First-principles data

formula; symmetry; case; functional; remark; result
trigonal yttrium scandium nitride YSc2N3; No. 164; (0001) in-plane biaxial strain of -1.5%; MACE-MPA-0 (machine-learned potential); -; "energy relative to the unstrained structure 7.746 meV per atom; mean in-plane normal stress in the tension-positive convention -6.664 GPa"
tetragonal Ge2SiSn; No. 122; (001) in-plane biaxial strain of -3%; GFN1-xTB (tight binding); -; "energy relative to the unstrained structure 14.81 meV per atom; mean in-plane normal stress in the tension-positive convention -3.217 GPa"
B8 baria; -; (0001) in-plane biaxial strain of +1%; r2SCAN meta-GGA; -; "energy relative to the unstrained structure 2.094 meV per atom; mean in-plane normal stress in the tension-positive convention 1.610 GPa"
Mg2Pt; P6222; +2% biaxial strain in the (10-10) plane; PET-OMat-S (machine-learned potential); -; "energy relative to the unstrained structure 6.453 meV per atom; mean in-plane normal stress in the tension-positive convention 2.633 GPa"
Ge3Si; P63mc; +1.5% shear strain between [0001] and [1-100]; DFT (PBEsol); -; "energy relative to the unstrained structure 0.658 meV per atom; stress in shear 0.648 GPa"
rhombohedral As2Cl12Cs4Mn; No. 166; -0.75% axial strain in the [1-100] direction; PET-OMat-S+D3(BJ) (machine-learned potential); -; "energy relative to the unstrained structure 0.133 meV per atom; uniaxial stress (tension positive) -0.199 GPa"
2H-chromium diselenide; -; (0001) in-plane biaxial strain of +1%; r²SCAN+rVV10; -; "energy relative to the unstrained structure 2.454 meV per atom; mean in-plane normal stress in the tension-positive convention 2.077 GPa"
trigonal tin germanide SnGe; No. 156; (0001) in-plane biaxial strain of +2.4%, no out-of-plane cell relaxation; GFN1-xTB (tight binding); -; "energy relative to the unstrained structure 12.17 meV per atom; mean in-plane normal stress in the tension-positive convention 2.613 GPa"
Ba2ZrTiO6; P4/mmm; +1.2% uniaxial strain along [110]; MACE-MPA-0+D3(BJ) (machine-learned potential); -; "energy relative to the unstrained structure 1.495 meV per atom; uniaxial stress (tension positive) 2.826 GPa"
GaSbBr6; -; sheet, +6% biaxial strain in its plane; PET-MAD-S 1.6 (machine-learned potential); -; "energy relative to the unstrained structure 29.05 meV per atom; average in-plane stress (tensile positive) 1.435 N/m"
orthorhombic gallium aluminum nitride Ga2AlN3; No. 71; -1% axial strain in the [100] direction; DFT (PBEsol); -; "energy relative to the unstrained structure 1.247 meV per atom; uniaxial stress (tension positive) -4.427 GPa"
CoNi4Si10; R-3m; -0.75% uniaxial strain along [0001]; GFN1-xTB (tight binding); -; "energy relative to the unstrained structure 0.145 meV per atom; uniaxial stress (tension positive) -0.625 GPa"
orthorhombic barium strontium ruthenium oxide BaSrRu2O6; No. 38; +1% axial strain in the [100] direction; SevenNet-0 (machine-learned potential); -; "energy relative to the unstrained structure 0.661 meV per atom; uniaxial stress (tension positive) 1.584 GPa"
trigonal magnesium zinc oxide MgZnO2; No. 156; (0001) in-plane biaxial strain of +1.5%; vdW-DF-C09; -; "energy relative to the unstrained structure 2.546 meV per atom; mean in-plane normal stress in the tension-positive convention 1.891 GPa"
tetragonal tungsten molybdenum oxide WMoO6; No. 139; (100) in-plane biaxial strain of +1.5%, no out-of-plane cell relaxation; DFT (PBEsol); -; "energy relative to the unstrained structure 8.200 meV per atom; mean in-plane normal stress in the tension-positive convention 6.798 GPa"
orthorhombic yttrium scandium gallium nitride YSc4GaN6; No. 65; (010) in-plane biaxial strain of +1.6%, no out-of-plane cell relaxation; r2SCAN meta-GGA; doubtful; energy relative to the unstrained structure 8.403 meV per atom
trigonal AlAsGaSb; No. 156; +1.6% axial strain in the [0001] direction; DFT (PBE); -; "energy relative to the unstrained structure 2.261 meV per atom; uniaxial stress (tension positive) 1.738 GPa"
rutile TiO2; P42/mnm; -1.5% biaxial strain in the (100) plane; GFN1-xTB (tight binding); -; "energy relative to the unstrained structure 3.298 meV per atom; mean in-plane normal stress in the tension-positive convention -3.776 GPa"
hexagonal hafnium tungsten nitride HfWN2; No. 187; (10-10) in-plane biaxial strain of +1%; SevenNet-l3i5 (machine-learned potential); -; "energy relative to the unstrained structure 3.372 meV per atom; mean in-plane normal stress in the tension-positive convention 4.951 GPa"
Ti3HfCN3; Amm2; +0.75% biaxial strain in the (100) plane; GFN1-xTB (tight binding); -; "energy relative to the unstrained structure 1.477 meV per atom; mean in-plane normal stress in the tension-positive convention 2.942 GPa"
monoclinic intermetallic NiFe; No. 12; (001) in-plane biaxial strain of -0.75%; SevenNet-l3i5 (machine-learned potential); -; "energy relative to the unstrained structure 0.651 meV per atom; mean in-plane normal stress in the tension-positive convention -1.223 GPa"
hexagonal ruthenium boride Ru7B3; No. 186; (10-10) in-plane biaxial strain of +2%; PET-MAD-S 1.6 (machine-learned potential); -; "energy relative to the unstrained structure 10.94 meV per atom; mean in-plane normal stress in the tension-positive convention 7.631 GPa"
monoclinic manganese vanadium oxide MnVO4; No. 14; (010) in-plane biaxial strain of +2.4%, no out-of-plane cell relaxation; MACE-MPA-0 (machine-learned potential); -; "energy relative to the unstrained structure 13.95 meV per atom; mean in-plane normal stress in the tension-positive convention 8.440 GPa"
orthorhombic potassium metastannate; No. 62; (100) in-plane biaxial strain of +4.5%, no out-of-plane cell relaxation; MACE-MPA-0 (machine-learned potential); -; "energy relative to the unstrained structure 19.44 meV per atom; mean in-plane normal stress in the tension-positive convention 3.292 GPa"